Task: estimate the r²SCAN+D3(BJ) result for a neutral Br interstitial (Br_i) in La2GeBr2 (P-3m1, trigonal) (calculated in a cell of 35 atoms).
Answer: calculated largest eigenvalue gap in the neighborhood of the Fermi level 0.663 eV and calculated energy separation between the highest filled and lowest empty states 0.000 eV

Task: estimate the rMS-RPBEl result for a (100) slab of Cs2SnBrI3 (Immm, orthorhombic) (11.5 Å thick film).
Answer: ionization potential 4.47 eV

Q: What does r²SCAN+D3(BJ) give for a (010) slab of strontium metavanadate (C2/m, monoclinic) (7.3 Å thick film)?
A: The ionization potential is 6.57 eV.

Q: What does DFT-PBEsol give for a neutral Ti monovacancy (VTi) (14-fold site) in Ti3Fe (Cmcm, orthorhombic) (calculated in a cell of 24 atoms)?
A: The DOS within ~0.4 eV of E_F is 1.292 states/eV per atom.